Calculated properties

We ran r2SCAN on Ti2Mn2Fe2GeSi [P-4m2] and found that its N_3d(E_F) of Ti in states/(eV·Ti atom) is 0.46, its N_3d(E_F) of Mn in states/(eV·Mn atom) is 0.66, its N_3d(E_F) of Fe in states/(eV·Fe atom) is 0.63, its N_4s(E_F) of Ge in states/(eV·Ge atom) is 0.028, its N_4p(E_F) of Ge in states/(eV·Ge atom) is 0.14 and its N_3p(E_F) of Si in states/(eV·Si atom) is 0.19.
We ran r2SCAN on BaSr3Zn8 intermetallic [P3m1] and found that its N_5d(E_F) of Ba in states/(eV·Ba atom) is 0.90, its N_4d(E_F) of Sr in states/(eV·Sr atom) is 0.78 and its N_3d(E_F) of Zn in states/(eV·Zn atom) is 0.007.